First-principles data

Calculations on neutral interstitial tin (Sn_i) in Ag2CdSnS2Se2 (space group C2) (32-atom supercell) with hybrid DFT (HSE06) yield a computed max. energy gap near E_F of 1.034 eV and a computed energy gap between occupied and unoccupied states of 1.034 eV. With DFT (r2SCAN), we obtain for lead on the thallium site (Pb_Tl) in Tl2PdCl3Br (space group Amm2) (1/8 substitution) a substitution energy of 0.2 eV. Calculations on KHBr2(100) surface (space group I4/mcm) (14.5 Å slab) with SCAN yield a computed E_gap of 5.1 eV. With r2SCAN+rVV10, we obtain for In substituting for Cu (site 2 of 3) in gamma-CuMoO4 (space group P-1) (1 in 6) (remark: doubtful: it includes the strain energy of another functional's geometry) a substitution energy of -2.2 eV. With HSE06+D3(BJ), we obtain for lead on the indium site (Pb_In) in ordered In0.5Ga0.5Se (space group Pmma) (1/8 substitution) a computed energy gap between occupied and unoccupied states of 0.000 eV. Calculations on a neutral oxygen-site vacancy (V_O) (site 1 of 4) in ordered Sn0.75Ge0.25O2 (space group Pmmm) (24-atom supercell, referenced to the pure elements) with DFT (PBEsol) yield a ΔE_f of 4.1 eV. Calculations on Ti4CoZn3 (space group P4/mmm) with DFT (r2SCAN) yield a heat of formation of -0.2 eV per atom. Calculations on KGdS2(11-20) surface (space group R-3m) (6.1 Å slab) with DFT (PBEsol) yield an average nearest-neighbor distance of 2.769 Å, a slab thickness between the outermost nuclei of 4.373 Å and a shortest interatomic distance of 2.600 Å. Calculations on ScPtIn2(001) surface (space group Cmcm) (3.8 Å slab) with r2SCAN+SOC (remark: doubtful: it includes the strain energy of another functional's geometry) yield an E_surf of 1.3 J/m2. With LDA+U, we obtain for a neutral yttrium-site vacancy (V_Y) in Y6UO12 (space group R-3) (38-atom supercell) a net spin magnetization integrated over the cell of 3 Bohr magnetons and a largest atomic spin magnetic moment of 0.498 Bohr magnetons. With DFT (PBEsol), we obtain for Ca5MgSe6 (space group P-62m) (remark: doubtful: the cell and its end members may not have kept one structure) an E_mix (ref. MgSe and CaSe, both P63mc) of 17.36 meV per atom. With DFT (LDA), we obtain for a neutral O interstitial in MgZn6O7 (space group Imm2) (28-atom cell, from the pure elements) (remark: doubtful: it includes the strain energy of another functional's geometry) a ΔE_f of 1.0 eV. With PBEsol+D3, we obtain for B1 neodymium phosphide(001) surface (8.7 Å slab) a magnetization M of 1.5 μ_B/atom. Calculations on Zr10AlSn5 (space group Amm2) (far configuration) with SCAN+rVV10 yield a DOS near E_F (about ±0.4 eV) of 0.576 states/eV per atom. With DFT (LDA), we obtain for WRhPt (space group I4mm) (remark: doubtful: it includes the strain energy of another functional's geometry) a heat of formation of -0.3 eV per atom. Calculations on FeCoSi (space group Pnma) with MVS yield a DOS near E_F (about ±0.4 eV) of 0.767 states/eV per atom, a near-E_F spin polarization of -54.00 % and a largest atomic spin magnetic moment of 2.499 Bohr magnetons. With DFT (r2SCAN), we obtain for SrLaTeSe(11-20) surface (space group R3m) (6.6 Å slab) an average nearest-neighbor distance of 3.070 Å, a slab thickness between the outermost nuclei of 4.832 Å and a shortest interatomic distance of 2.987 Å. Calculations on ordered In0.6Al0.4P (space group Cm) with PET-MAD-S 1.6 (machine-learned potential) yield a Hill-averaged shear modulus G_H of 36.09 GPa, a modulus of elasticity (Hill average) of 92.35 GPa, a ν_H of 0.280, a Vickers hardness predicted by an empirical model of 5.449 GPa, an isotropic aggregate V_P of 5.488 km/s and a v_t (polycrystal) of 3.036 km/s. With N12, we obtain for a neutral Sb vacancy (site 3 of 3) in GaAl3AsSb3 (space group P3m1) (32-atom cell, from the pure elements) a ΔE_f of 3.2 eV. Calculations on the (101) surface of Hf2Au3 (space group P4/nmm) (10.2 Å film) with DFT (r2SCAN) yield an average nearest-neighbor distance of 2.788 Å, a slab thickness between the outermost nuclei of 9.441 Å and a shortest interatomic distance of 2.700 Å. With hybrid DFT (HSE06), we obtain for silver on the platinum site (Ag_Pt) in VPt3 (space group P63/mmc) (1/18 substitution) (remark: doubtful: the cells may be in different spin or electronic states, so their differences needn't come from the stated change) a DOS near E_F (about ±0.4 eV) of 0.558 states/eV per atom, a near-E_F spin polarization of 25.84 %, a net spin magnetization integrated over the cell of 8.741 Bohr magnetons and a largest atomic spin magnetic moment of 1.773 Bohr magnetons. Calculations on carbon on the boron site (C_B) in Ta2CrB2 (space group P4/mbm) (1/12 substitution) with DFT (r2SCAN) yield a DOS near E_F (about ±0.4 eV) of 0.264 states/eV per atom. With MACE-MPA-0 (machine-learned potential), we obtain for ordered Ta0.2Nb0.8Mn(101) surface (space group P4/mmm) (5.9 Å slab) an E_surf of 2.6 J/m2. Calculations on Ag2CuPTe4 (space group I-4) with DFT (r2SCAN) yield a computed energy gap between occupied and unoccupied states of 0.053 eV. With vdW-DF2, we obtain for MgCdZn3Te5(11-20) surface (space group R3m) (6.6 Å slab) an electron affinity χ of 4.0 eV. With DFT (PBEsol), we obtain for Cr4Al(110) surface (space group I4/m) (18.1 Å slab) an E_surf of 3.7 J/m2. With DFT (PBEsol), we obtain for GdCu2Si2(100) surface (space group I4/mmm) (4.0 Å slab) a near-E_F spin polarization of -11.27 % and a largest atomic spin magnetic moment of 6.768 Bohr magnetons. Calculations on In3Te2 (space group R-3m) with DFT (PBEsol) yield a lowest zone-center optical phonon frequency (negative if imaginary) of 60.94 cm^-1. Calculations on ordered Hf0.5Zr1.5N(010) surface (space group Amm2) (3.8 Å slab) with HSEsol yield an E_vac − E_F of 3.6 eV. With rVV10, we obtain for Al5BN6 (space group P-62m) an atomic volume of 13 Å³ per atom. With hybrid DFT (HSE06), we obtain for RbFeGaF6 (space group P312) (remark: doubtful) a computed max. energy gap near E_F of 3.540 eV. Calculations on SrCaGe4O10 (space group P1) with WC (remark: doubtful: it includes the strain energy of another functional's geometry) yield a heat of formation of -2.1 eV per atom.